In2Al2SeS3 [C2/m], C2/m order with 60% unlike pairs | LDA (remark: doubtful: it includes the strain energy of another functional's geometry) | energy measured from that of the Cm ordering with an unlike-pair fraction of 40% -12.93 meV/atom
Nb2Ir2GaBi [I-42d] | vdW-DF2 | hole effective mass (harmonic mean over directions) 0.527 m₀
Mn5Si2Al [I4/mmm], at the lattice parameters of Mn5Ga2Al | HSE06 | calculated energy gap 0.00 eV
Ti3MoC4 [I4/mmm] | PET-OMAD-S (machine-learned potential) | heat of formation -0.76 eV per atom